α-gallium germanium telluride by LDA → formation energy per atom -0.20 eV/atom
monoclinic MgCdZn2Te4(010) surface (space group Cm), 11.0 Å film by LAK → CBM depth below vacuum 3.18 eV
SnSi7 (space group Cmm2) by LDA → calculated energy separation between the highest filled and lowest empty states 0.056 eV
tetragonal YCo2B2(101) surface (space group I4/mmm), 10.0 Å film by PBE → workfunction 4.81 eV